{"compound": "Pt8In", "space_group": "I4/mmm", "method": "LDA (VWN)", "density of states within about 0.4 eV of the Fermi level [states/eV per atom]": 1.003}
{"compound": "RuCo₂Ag", "space_group": "P3m1, #156", "system": "neutral Ag monovacancy (V(Ag)), 36-atom simulation cell", "method": "PBEsol", "density of states within about 0.4 eV of the Fermi level [states/eV per atom]": 1.058, "spin polarisation near the Fermi level [%]": -14.28, "net spin moment of the cell [μB]": 25.92, "largest spin moment on one atom [μB]": 1.755}
{"compound": "Pt₂Al₃", "space_group": "P-3m1, #164", "system": "neutral Pt on the Al site (Pt(Al)) (11-fold site), 45-atom simulation cell", "method": "LDA", "density of states within about 0.4 eV of the Fermi level [states/eV per atom]": 0.237}
{"compound": "Ti₃CuGa₃", "space_group": "C2/m, #12", "method": "HSE06", "density of states within about 0.4 eV of the Fermi level [states/eV per atom]": 0.477}
{"compound": "HfFe₄Pt", "space_group": "F-43m, #216", "system": "neutral Hf monovacancy (V(Hf)), 24-atom simulation cell", "method": "r²SCAN", "density of states within about 0.4 eV of the Fermi level [states/eV per atom]": 0.642, "spin polarisation near the Fermi level [%]": -56.63, "largest spin moment on one atom [μB]": 2.774}
{"compound": "Heusler FeCo₂Ge", "space_group": "Fm-3m, #225", "system": "Pb on the Ge site (Pb(Ge)), 12.5% Pb doping", "method": "PBEsol", "density of states within about 0.4 eV of the Fermi level [states/eV per atom]": 1.111, "spin polarisation near the Fermi level [%]": -64.78, "net spin moment of the cell [μB]": 42.9, "largest spin moment on one atom [μB]": 2.786}
{"compound": "Pt7PdGe2Si6", "space_group": "Pm", "system": "neutral Pt vacancy (site 2 of 7), 32-atom cell", "method": "HSE06", "density of states within about 0.4 eV of the Fermi level [states/eV per atom]": 0.200}
{"compound": "A15 Nb₃Si", "system": "Mn on the Si site (Mn(Si)), 12.5% Mn doping", "method": "r2SCAN+SOC", "density of states within about 0.4 eV of the Fermi level [states/eV per atom]": 0.909}